We ran DFT-r2SCAN on Ta diffusion along the (20-21)[1-210] symmetric tilt grain boundary in hcp Ru (remark: this method missed its lab check) and found that its migration barrier of the pair of substitutional Ta and a vacancy on Ru sites (along [1-210]) is 2.01 eV and its migration barrier of the pair of substitutional Ta and a vacancy on Ru sites (along [10-1-4]) is 3.20 eV.